Computed values

We ran PBE+D3(BJ) on the Cl(Se) defect in MoSeTe in P63mc, No. 186 (doped at 1 in 8, biaxially strained by +1% in the (0001) plane) and found that its energy of substitution is 0.66 eV.
We ran r2SCAN+rVV10 on the In(Zn) defect (site 5 of 6) in ordered Cd0.25Zn0.75O in Cm, No. 8 (1 out of 12) and found that its energy of substitution is 0.27 eV.
When the Al(W) defect in ordered Mo0.5W0.5S2 in P-6m2, No. 187 (doped at 1 in 4, biaxially strained by +1.6% in the (0001) plane) is calculated with rev-vdW-DF2, the energy of substitution is 2.71 eV.
We ran DFT-LDA on the Ga(Cd) defect in ZnCdMgO3 in P21/m, No. 11 (1 out of 4) (remark: doubtful: it includes the strain energy of another functional's geometry) and found that its energy of substitution is 0.12 eV.
When the Al(Si) defect (next to 3 Hf, 2 Si and 4 Ti) in ordered Hf0.5Ti0.5Si in Pmn21, No. 31 (1 out of 16) is calculated with DFT (PBEsol), the energy of substitution is 0.96 eV.
We ran SevenNet-0 (machine-learned potential) on the Ni(Si) defect in Ru2LaSi2 in I4/mmm, No. 139 (1 out of 10) and found that its energy of substitution is 2.22 eV.
When the H(C) defect in Na5C3N6 in Im-3m, No. 229 (1 out of 6) is calculated with MACE-MPA-0 (machine-learned potential), the energy of substitution is 6.83 eV.
We ran DFT (PBEsol) on the Hf(Zr) defect in rutile-type ZrO2 in P42/mnm, No. 136 (1 out of 8) and found that its energy of substitution is -0.18 eV.
When Te substituting for P (next to 1 Al and 3 In) in In2AlP2Sb in P3m1 (1 in 8) is calculated with r2SCAN meta-GGA (remark: doubtful: it includes the strain energy of another functional's geometry), the energy of substitution is 1.05 eV.
We ran MACE-MPA-0 (machine-learned potential) on the S(N) defect (next to 4 Ga) in ordered Ga1.5Al0.5NP in Cm, No. 8 (1 out of 8) and found that its energy of substitution is -0.78 eV.
When the Ge(Ga) defect in GaSb (1 out of 16) is calculated with DFT (PBE) (remark: doubtful), the energy of substitution is 0.90 eV.
When the Nb(Mo) defect in MoHfLi2O6 in R3, No. 146 (1 out of 4) is calculated with DFT (PBEsol), the energy of substitution is -0.33 eV.
We ran DFT (PBE) on the B(C) defect in Mo2NbCN2 in P3m1, No. 156 (1 out of 4) and found that its energy of substitution is 0.10 eV.
We ran optB88-vdW on the Br(Te) defect (site 3 of 3) in ordered Sb2S1.5Te1.5 in P1, No. 1 (1 out of 9) (remark: doubtful: it includes the strain energy of another functional's geometry) and found that its energy of substitution is -0.55 eV.
When Mg substituting for Co in Li2Co3NbO8 in R-3m (1 in 6) is calculated with DFT (PBE), the energy of substitution is -3.02 eV.
When the Al(Ni) defect (site 3 of 3) in Ni3Pd3Rb4S8 in C2, No. 5 (1 out of 6) is calculated with MACE-MPA-0 (machine-learned potential), the energy of substitution is -0.79 eV.
When Cu substituting for Li in Li2FeCoP2 in P-4m2 (1 in 8) is calculated with DFT (PBE), the energy of substitution is 1.09 eV.
We ran SevenNet-0 (machine-learned potential) on the Zn(Al) defect (site 2 of 5) in ordered W0.5Mo0.5Al5 in P312, No. 149 (1 out of 30) and found that its energy of substitution is 0.51 eV.
When the C(B) defect (site 1 of 4) in B12AsP in R3m, No. 160 (1 out of 48) is calculated with DFT (PBEsol), the energy of substitution is 2.84 eV.
When the As(Ge) defect (site 1 of 3) in ordered Si0.5Ge0.375Sn0.125 in P3m1, No. 156 (1 out of 12) is calculated with DFT (PBEsol), the energy of substitution is 0.43 eV.
We ran PET-OMAD-S (machine-learned potential) on the Hf(Zr) defect in ordered BaZr0.5Ti0.5O3 in Fm-3m, No. 225 (1 out of 4) and found that its energy of substitution is -0.32 eV.
When the In(Si) defect in ordered Ge1.5Si1.5N4 in R-3m, No. 166 (1 out of 6) is calculated with PET-OMAD-S (machine-learned potential), the energy of substitution is 6.20 eV.
When the As(C) defect in Si5C in I-4m2, No. 119 (1 out of 5) is calculated with LAK (remark: doubtful: it includes the strain energy of another functional's geometry), the energy of substitution is -1.57 eV.
We ran PET-MAD-S 1.6 (machine-learned potential) on Ge substituting for Al in alpha-NaAlO2 in R-3m (1 in 16) and found that its energy of substitution is 5.20 eV.